Calculated properties

When BiLaRb2S4 (space group No. 10) is calculated with CAM-B3LYP, the Voigt–Reuss–Hill shear modulus is 24.24 GPa, the E_Hill is 60.67 GPa, the highest phonon frequency at q = 0 for the cell used in the calculation is 264.0 cm-1, the VRH Poisson's ratio is 0.252, the v_L (polycrystal) is 4.054 km s⁻¹ and the aggregate shear-wave velocity V_S is 2.336 km s⁻¹.